Calculated properties

NiAl (Pm-3m), step along [011] on the Al-terminated (100) surface, unreconstructed, one layer high, from the vicinal (6 -1 1) surface with terraces 12.2 Å wide, second lowest-energy edge termination in PBEsol at midway chemical potentials, whose least coordinated atom is Al with 6 neighbours, stoichiometric | RPBE on rescaled PBEsol geometries (remark: such dipoles came out smaller than the few measured ones) | step dipole per period along the edge (positive values lower the work function) 0.020 D
Rh (Fm-3m), A step (close-packed, with a square microfacet) on the (111) surface, unreconstructed, one layer high, from the vicinal (112) surface with terraces 6.2 Å wide | RPBE on rescaled PBEsol geometries (remark: such dipoles came out smaller than the few measured ones) | step dipole per period along the edge (positive values lower the work function) 0.136 D
NiSi2, A step (close-packed, with a square microfacet) on the (111) surface, fluorite structure, unreconstructed, terrace ending in a whole Si-Ni-Si layer, one layer high, from the vicinal (113) surface with terraces 5.5 Å wide, lowest-energy edge termination in PBEsol at midway chemical potentials, whose least coordinated atom is Si with 5 neighbours, stoichiometric | LDA on rescaled PBEsol geometries (remark: such dipoles came out smaller than the few measured ones) | step dipole per period along the edge (positive values lower the work function) -0.273 D
Al (Fm-3m), close-packed ledge of type A, with a fourfold microfacet, on (111)-oriented surfaces, unreconstructed, one layer high, from the vicinal (112) surface with terraces 6.6 Å wide | RPBE on rescaled PBEsol geometries (remark: such dipoles came out smaller than the few measured ones) | step dipole per period along the edge (positive values lower the work function) -0.062 D
WSi2, ledge along [1-10] on the (110)-oriented surface, C11b structure, unreconstructed, one layer high, from the vicinal (2 2 -1) surface with terraces 15.6 Å wide, third lowest-energy edge termination in PBEsol at midway chemical potentials, whose least coordinated atom is W with 5 neighbours, with 1 fewer Si atom per period than the crystal and its terraces would have | RPBE on rescaled PBEsol geometries (remark: such dipoles came out smaller than the few measured ones) | step dipole per period along the edge (positive values lower the work function) 0.416 D
TiN (Fm-3m), close-packed A-type ledge, whose riser is a square microfacet, on the (111) face (nitrogen termination), unreconstructed, one layer high, from the vicinal (112) surface with terraces 6.9 Å wide, second lowest-energy edge termination in PBEsol at midway chemical potentials, whose least coordinated atom is Ti with 3 neighbours, with 1.3 fewer N atoms per period than the crystal and its terraces would have | GGA-PBEsol (remark: such dipoles came out smaller than the few measured ones) | step dipole per period along the edge (positive values lower the work function) 1.810 D
RuAl (Pm-3m), step along [010] on the Al-terminated (100) surface, unreconstructed, one layer high, from the vicinal (501) surface with terraces 14.9 Å wide, lowest-energy edge termination in PBEsol at midway chemical potentials, whose least coordinated atom is Al with 6 neighbours, with 0.5 more Al atoms per period than the crystal and its terraces would have | RPBE on rescaled PBEsol geometries (remark: such dipoles came out smaller than the few measured ones) | step dipole per period along the edge (positive values lower the work function) -0.487 D
CoSi2, close-packed B-type step (triangular microfacet) on the (111) surface, fluorite structure, unreconstructed, terrace ending in a whole Si-Co-Si layer, one layer high, from the vicinal (331) surface with terraces 7.6 Å wide, second lowest-energy edge termination in PBEsol at midway chemical potentials, whose least coordinated atom is Si with 4 neighbours, with 1 more Si atom per period than the crystal and its terraces would have | GGA-PBEsol (remark: rough, as it depends on the slab's thickness; such dipoles came out smaller than the few measured ones) | step dipole per period along the edge (positive values lower the work function) -0.092 D
Cu (Fm-3m), ledge along [011] on the (100)-oriented surface, unreconstructed, one layer high, from the vicinal (5 -1 1) surface with terraces 6.3 Å wide | r2SCAN+rVV10 on rescaled PBEsol geometries (remark: rough, as it depends on the slab's thickness; such dipoles came out smaller than the few measured ones) | step dipole per period along the edge (positive values lower the work function) 0.029 D
Al3Sc, B step (close-packed, with a triangular microfacet) on the (111) surface, L12 structure, unreconstructed, one layer high, from the vicinal (332) surface with terraces 13.3 Å wide, second lowest-energy edge termination in PBEsol at midway chemical potentials, whose least coordinated atom is Sc with 7 neighbours, with 0.33 more Sc atoms per period than the crystal and its terraces would have | GGA-PBEsol (remark: such dipoles came out smaller than the few measured ones) | step dipole per period along the edge (positive values lower the work function) 0.529 D
Ru (P63/mmc), ledge along [-12-10] on the (10-10)-oriented surface, unreconstructed, terrace ending in a close pair of planes, one layer high, from the vicinal (20-21) surface with terraces 8.5 Å wide, second lowest-energy edge termination in PBEsol, whose least coordinated atom is Ru with 6 neighbours | RPBE on rescaled PBEsol geometries (remark: such dipoles came out smaller than the few measured ones) | step dipole per period along the edge (positive values lower the work function) 0.284 D
Mo (Im-3m), ledge along [010] on the (100)-oriented surface, unreconstructed, one layer high, from the vicinal (301) surface with terraces 4.7 Å wide | RPBE on rescaled PBEsol geometries (remark: such dipoles came out smaller than the few measured ones) | step dipole per period along the edge (positive values lower the work function) -0.015 D
Ta (Im-3m), ledge along [1-10] on the (110)-oriented surface, unreconstructed, one layer high, from the vicinal (9 9 -2) surface with terraces 14.8 Å wide | LDA on rescaled PBEsol geometries (remark: such dipoles came out smaller than the few measured ones) | step dipole per period along the edge (positive values lower the work function) 0.541 D
Ir (Fm-3m), close-packed ledge of type A, with a fourfold microfacet, on (111)-oriented surfaces, unreconstructed, one layer high, from the vicinal (557) surface with terraces 13.3 Å wide | GGA-PBEsol (remark: such dipoles came out smaller than the few measured ones) | step dipole per period along the edge (positive values lower the work function) 0.151 D
Co (P63/mmc), open ledge with line direction [1-100] on the (0001)-oriented surface, unreconstructed, one layer high, from the vicinal (11-24) surface with terraces 2.5 Å wide, mean of two alternating steps | RPBE on rescaled PBEsol geometries (remark: such dipoles came out smaller than the few measured ones) | step dipole per period along the edge (positive values lower the work function) 0.233 D